Computed values

* the reaction Rh(hfac)(CO)2* → Rh(CF3C(O)CC(CF3)O)(CO)2* + H* on Rh(211) precovered with 4.5 Si per nm², 1.78 nm² cell, hfac: hexafluoroacetylacetonate: harmonic transition-state theory on rev-vdW-DF2 (remark: this method missed its lab check on clean surfaces' barriers; may be too fast, as any rise to the separated fragments isn't counted) log10 of the forward rate constant in s⁻¹ (200 °C) 5.3, log10 of the forward rate constant in s⁻¹ (300 °C) 6.7, log10 of the forward rate constant in s⁻¹ (400 °C) 7.6, log10 of the reaction probability per collision from the gas (300 °C) 0.0
* CF₃C(O)CC(CF₃)O* → CF₂C(O)CC(CF₃)O* + F* step on the (001) face of Al/Cu-terminated η2-CuAl, indexed with b < c < a: harmonic transition-state theory on rev-vdW-DF2 (remark: this method missed its lab check on barriers) log10 of the forward rate constant in s⁻¹ (200 °C) 10.7, log10 of the forward rate constant in s⁻¹ (300 °C) 11.0, log10 of the forward rate constant in s⁻¹ (400 °C) 11.3, log10 of the backward rate constant in s⁻¹ (300 °C, per site at unit coverages) -6.4